DFT results

| Compound | Space group | Case | Theory | Formation energy E_f [eV] |
|---|---|---|---|---|
| NaCa12Sn4SbTe18 | Cm | neutral Ca vacancy, Ca-rich | r²SCAN | 4.01 |
| ScAsS | Cmce, orthorhombic | V_Sc^{0}, Sc-rich | r²SCAN | 6.27 |
| barium ruthenium oxide Ba2RuO3 | Immm, orthorhombic | V_O^{0}, O-rich | r²SCAN | 4.40 |
| magnesium aluminum vanadium oxide MgAl2V3O8 | R-3m, rhombohedral | Vac_O^{0}, O-rich | r²SCAN | 6.28 |
| Li25Zr12CN23 | P1, triclinic | V_N^{0}, N-rich | r²SCAN | 4.11 |
| CaCdMn11Al7Si11O44(AsO4) | P1 | neutral O vacancy, O-rich | r²SCAN+U | 2.21 |
| Lu7HfW11SbO48 | P1 | neutral O vacancy, O-rich | r²SCAN | 1.67 |
| Rb2CoTe3O12 | P-1, triclinic | V_O^{0}, O-rich | r²SCAN+U | 1.64 |
| Cd2Be3Se4S | P1, triclinic | V_Cd^{0}, Cd-rich | r²SCAN+rVV10 | 3.77 |
| CeBN2 | P-1, triclinic | V_N^{0}, N-rich | r²SCAN | 3.30 |
| Zn2GeS4 | I-42m | neutral Zn vacancy, Zn-rich | r²SCAN | 4.51 |
| cadmium zinc aluminum selenide Cd3Zn7Al4Se15 | P1, triclinic | V_Cd^{0}, Cd-rich | r²SCAN | 0.30 |
| RbB4CN3 | Cmcm, orthorhombic | V_N^{0}, N-rich | r²SCAN | 7.18 |
| cubic CaMn7O12 | - | V_O^{0}, O-rich | r²SCAN | 3.87 |
| Si3B2N6 | I-43m | neutral N vacancy, N-rich | r²SCAN | 4.56 |
| thallium yttrium selenide TlYSe2 | R-3m, rhombohedral | V_Se^{0}, Se-rich | r²SCAN | 4.21 |
| FeInTeO6 | P321, trigonal | V_O^{0}, O-rich | r²SCAN+rVV10 | 3.18 |
| scandium aluminum nitride Sc2AlN | C2/c, monoclinic | V_Al^{0}, Al-rich | r²SCAN | 2.08 |
| Ni13Pd4PtIn6N4 | Pmm2, orthorhombic | V_N^{0}, N-rich | r²SCAN | -0.18 |
| Ba3AlTe4Br | I4/mcm, tetragonal | V_Br^{0}, Br-rich | r²SCAN+rVV10 | 4.04 |
| Li2Zn2S3 | P42/nmc | neutral Zn vacancy, Zn-rich | r²SCAN | 4.68 |
| magnesium scandium aluminum oxide MgSc4Al6O16 | Cm, monoclinic | V_O^{0}, O-rich | r²SCAN | 6.71 |
| B2 RhGa | Pm-3m, cubic | V_Ga^{0}, Ga-rich | r²SCAN | 0.65 |
| LaBiO2S | I4mm, tetragonal | V_S^{0}, S-rich | r²SCAN+rVV10 | 3.76 |
| Ga2Ge2AsTe | P-3m1, trigonal | V_Ge^{0}, Ge-rich | r²SCAN | 2.52 |
| trirutile ZnTa2O6 | - | V_O^{0}, O-rich | r²SCAN | 5.68 |
| zirconium tantalum nitride Zr4TaN5 | I4/mmm, tetragonal | V_N^{0}, N-rich | r²SCAN | 1.16 |
| MgPt(BO3)2 | R-3, rhombohedral | V_O^{0}, O-rich | r²SCAN | 4.56 |
| Sr4CaSi2Sb | I4/mcm, tetragonal | V_Ca^{0}, Ca-rich | r²SCAN | 1.00 |
| LiMg2AlS4 | Pmn21 | neutral Mg vacancy, Mg-rich | r²SCAN | 6.66 |
| Ba2Cu2HfS5 | C2/m | neutral S vacancy, S-rich | r²SCAN | 3.49 |
| ThPtIn intermetallic | P-62m, hexagonal | V_In^{0}, In-rich | r²SCAN | 2.23 |